Calculated properties

Within ωB97M-V/SMD//B3LYP-D4 with no outer waters, [Co(C2H3O3)(H2O)4]⁺(aq) (octahedral, quartet, ligand bound by 1 alcohol OH and 1 carboxyl O, protonated at coordinated alcohol O; ligand, in any protonation state: glycolate) is found to have a Wiberg bond index (WBI) for Co–O(carboxyl) of 0.21, a Wiberg bond order from Co to the ligand's alcohol OH of 0.14, a lowest Co–OH2 Wiberg bond index of 0.15 and a highest Wiberg bond index (WBI) between Co and a coordinated water molecule of 0.16.
Within ωB97M-V/SMD//B3LYP-D4 with no outer waters, aqueous [Co(C6H5O7)(OH)(H2O)2]²⁻ (distorted octahedral, quartet, ligand bound by 1 alcohol OH and 2 carboxyl O, protonated at coordinated alcohol O; ligand, in any protonation state: citrate) is found to have a Wiberg bond index (WBI) for Co–O(carboxyl) of 0.19, a Wiberg bond order from Co to the ligand's alcohol OH of 0.14, a Wiberg bond order of the Co–hydroxide bond of 0.30, a lowest Co–OH2 Wiberg bond index of 0.08 and a highest Wiberg bond index (WBI) between Co and a coordinated water molecule of 0.13.